DFT results

C24H32CdN4O14S2 [P-1] was studied in r2SCAN + SOC, where its valence-band spin-splitting energy equals 0.00 meV, its valence-band linear Rashba/Dresselhaus spin-splitting coefficient equals 0.00 eV Å, its spin splitting of the conduction band equals 0.00 meV and its CB spin-splitting coefficient α equals 0.00 eV Å.

TaO(AsO₄) [Pnma] was studied in r2SCAN + SOC, where its valence-band spin-splitting energy equals 0.00 meV, its valence-band linear Rashba/Dresselhaus spin-splitting coefficient equals 0.00 eV Å, its spin splitting of the conduction band equals 0.00 meV and its CB spin-splitting coefficient α equals 0.00 eV Å.

C₄H₅IN₄O₂ [P-1] was studied in r2SCAN + SOC, where its valence-band spin-splitting energy equals 0.00 meV, its valence-band linear Rashba/Dresselhaus spin-splitting coefficient equals 0.00 eV Å, its spin splitting of the conduction band equals 0.00 meV and its CB spin-splitting coefficient α equals 0.00 eV Å.

Within r2SCAN + SOC, C₁₅H₁₇F₂NO₂ [P2₁] is found to have a valence-band spin-splitting energy of 0.00 meV and a spin splitting of the conduction band of 0.00 meV.

Tl₃YSb₂S₆ [C2/m] was studied in r2SCAN + SOC, where its valence-band spin-splitting energy equals 0.00 meV, its valence-band linear Rashba/Dresselhaus spin-splitting coefficient equals 0.00 eV Å, its spin splitting of the conduction band equals 0.00 meV and its CB spin-splitting coefficient α equals 0.00 eV Å.

Sr₂HfS₄ [P2₁/m] was studied in r2SCAN + SOC, where its valence-band spin-splitting energy equals 0.00 meV, its valence-band linear Rashba/Dresselhaus spin-splitting coefficient equals 0.00 eV Å, its spin splitting of the conduction band equals 0.00 meV and its CB spin-splitting coefficient α equals 0.00 eV Å.

Within r2SCAN + SOC, AuAsTe₂ [P2] is found to have a valence-band spin-splitting energy of 0.00 meV, a valence-band linear Rashba/Dresselhaus spin-splitting coefficient of 0.15 eV Å and a spin splitting of the conduction band of 39 meV.

K₃Na₃CdBr₈ [R-3m] was studied in r2SCAN + SOC, where its valence-band spin-splitting energy equals 0.00 meV, its valence-band linear Rashba/Dresselhaus spin-splitting coefficient equals 0.00 eV Å, its spin splitting of the conduction band equals 0.00 meV and its CB spin-splitting coefficient α equals 0.00 eV Å.

Bi₃O₃(AsO₄) [R3m] was studied in r2SCAN + SOC, where its valence-band spin-splitting energy equals 11 meV, its valence-band linear Rashba/Dresselhaus spin-splitting coefficient equals 0.14 eV Å and its spin splitting of the conduction band equals 370 meV.

AgHI [C2/m] was studied in r2SCAN + SOC, where its valence-band spin-splitting energy equals 0.00 meV, its valence-band linear Rashba/Dresselhaus spin-splitting coefficient equals 0.00 eV Å, its spin splitting of the conduction band equals 0.00 meV and its CB spin-splitting coefficient α equals 0.00 eV Å.

C9H14Cl4 [P-1] was studied in r2SCAN + SOC, where its valence-band spin-splitting energy equals 0.00 meV, its valence-band linear Rashba/Dresselhaus spin-splitting coefficient equals 0.00 eV Å, its spin splitting of the conduction band equals 0.00 meV and its CB spin-splitting coefficient α equals 0.00 eV Å.

Within r2SCAN + SOC, NaLiBrCl [P6₃mc] is found to have a valence-band spin-splitting energy of 0.00 meV and a spin splitting of the conduction band of 0.00 meV.

Within r2SCAN + SOC, C₁₁H₁₀N₂O₆ [P-1] is found to have a valence-band spin-splitting energy of 0.00 meV, a valence-band linear Rashba/Dresselhaus spin-splitting coefficient of 0.00 eV Å, a spin splitting of the conduction band of 0.00 meV and a CB spin-splitting coefficient α of 0.00 eV Å.

Within r2SCAN + SOC, ScIn₄Cl₇ [C2/m] is found to have a valence-band spin-splitting energy of 0.00 meV, a valence-band linear Rashba/Dresselhaus spin-splitting coefficient of 0.00 eV Å, a spin splitting of the conduction band of 0.00 meV and a CB spin-splitting coefficient α of 0.00 eV Å.

Within r2SCAN + SOC, CsK₂TlBr₆ [R3] is found to have a valence-band spin-splitting energy of 26 meV, a valence-band linear Rashba/Dresselhaus spin-splitting coefficient of 0.16 eV Å and a spin splitting of the conduction band of 0.00 meV.

CuInSeS [I2₁2₁2₁] was studied in r2SCAN + SOC, where its valence-band spin-splitting energy equals 1 meV, its valence-band linear Rashba/Dresselhaus spin-splitting coefficient equals 0.06 eV Å, its spin splitting of the conduction band equals 0.00 meV and its CB spin-splitting coefficient α equals 0.21 eV Å.

PtSe [P4₂/m] was studied in r2SCAN + SOC, where its valence-band spin-splitting energy equals 0.00 meV, its valence-band linear Rashba/Dresselhaus spin-splitting coefficient equals 0.00 eV Å, its spin splitting of the conduction band equals 0.00 meV and its CB spin-splitting coefficient α equals 0.00 eV Å.

CsMg₄BiSb₂ [P4/mmm] was studied in r2SCAN + SOC, where its valence-band spin-splitting energy equals 0.00 meV, its valence-band linear Rashba/Dresselhaus spin-splitting coefficient equals 0.00 eV Å, its spin splitting of the conduction band equals 0.00 meV and its CB spin-splitting coefficient α equals 0.00 eV Å.

ordered ZrBr₁.₅Cl₁.₅ [Pm] was studied in r2SCAN + SOC, where its valence-band spin-splitting energy equals 0.00 meV and its spin splitting of the conduction band equals 0.00 meV.

Within r2SCAN + SOC, cubic cesium lithium molybdate is found to have a valence-band spin-splitting energy of 0.00 meV, a spin splitting of the conduction band of 0.00 meV and a CB spin-splitting coefficient α of 0.08 eV Å.

KAlGeO₄ [P6₃] was studied in r2SCAN + SOC, where its valence-band spin-splitting energy equals 12 meV and its spin splitting of the conduction band equals 0.00 meV.

C₁₈H₁₂N₂O₆ [P-1] was studied in r2SCAN + SOC, where its valence-band spin-splitting energy equals 0.00 meV, its valence-band linear Rashba/Dresselhaus spin-splitting coefficient equals 0.00 eV Å, its spin splitting of the conduction band equals 0.00 meV and its CB spin-splitting coefficient α equals 0.00 eV Å.

Within r2SCAN + SOC, CuInZrS₃ [Cmcm] is found to have a valence-band spin-splitting energy of 0.00 meV, a valence-band linear Rashba/Dresselhaus spin-splitting coefficient of 0.00 eV Å, a spin splitting of the conduction band of 0.00 meV and a CB spin-splitting coefficient α of 0.00 eV Å.

Within r2SCAN + SOC, SrUO2(TeO3)2 [C2/m] is found to have a valence-band spin-splitting energy of 0.00 meV, a valence-band linear Rashba/Dresselhaus spin-splitting coefficient of 0.00 eV Å, a spin splitting of the conduction band of 0.00 meV and a CB spin-splitting coefficient α of 0.00 eV Å.

NaLiGe₂Cl₆ [R3] was studied in r2SCAN + SOC, where its valence-band spin-splitting energy equals 0.00 meV, its valence-band linear Rashba/Dresselhaus spin-splitting coefficient equals 0.06 eV Å, its spin splitting of the conduction band equals 8 meV and its CB spin-splitting coefficient α equals 0.14 eV Å.

Within r2SCAN + SOC, Li₆SeBr₂Cl₂ [C2/m] is found to have a valence-band spin-splitting energy of 0.00 meV, a valence-band linear Rashba/Dresselhaus spin-splitting coefficient of 0.00 eV Å, a spin splitting of the conduction band of 0.00 meV and a CB spin-splitting coefficient α of 0.00 eV Å.

K₂TiS₃ [C2/c] was studied in r2SCAN + SOC, where its valence-band spin-splitting energy equals 0.00 meV, its valence-band linear Rashba/Dresselhaus spin-splitting coefficient equals 0.00 eV Å, its spin splitting of the conduction band equals 0.00 meV and its CB spin-splitting coefficient α equals 0.00 eV Å.

NaSrInAs₂ [C2/m] was studied in r2SCAN + SOC, where its valence-band spin-splitting energy equals 0.00 meV, its valence-band linear Rashba/Dresselhaus spin-splitting coefficient equals 0.00 eV Å, its spin splitting of the conduction band equals 0.00 meV and its CB spin-splitting coefficient α equals 0.00 eV Å.

Within r2SCAN + SOC, PaZrN₃ [C2/m] is found to have a valence-band spin-splitting energy of 0.00 meV, a valence-band linear Rashba/Dresselhaus spin-splitting coefficient of 0.00 eV Å, a spin splitting of the conduction band of 0.00 meV and a CB spin-splitting coefficient α of 0.00 eV Å.

Ca₃Ce₂TiAs₆ [C2/m] was studied in r2SCAN + SOC, where its valence-band spin-splitting energy equals 0.00 meV, its valence-band linear Rashba/Dresselhaus spin-splitting coefficient equals 0.00 eV Å, its spin splitting of the conduction band equals 0.00 meV and its CB spin-splitting coefficient α equals 0.00 eV Å.

CsRbAuAs [P2₁/m] was studied in r2SCAN + SOC, where its valence-band spin-splitting energy equals 0.00 meV, its valence-band linear Rashba/Dresselhaus spin-splitting coefficient equals 0.00 eV Å, its spin splitting of the conduction band equals 0.00 meV and its CB spin-splitting coefficient α equals 0.00 eV Å.

Ca2VO4Br [Pbcm] was studied in r2SCAN + SOC, where its valence-band spin-splitting energy equals 0.00 meV, its valence-band linear Rashba/Dresselhaus spin-splitting coefficient equals 0.00 eV Å, its spin splitting of the conduction band equals 0.00 meV and its CB spin-splitting coefficient α equals 0.00 eV Å.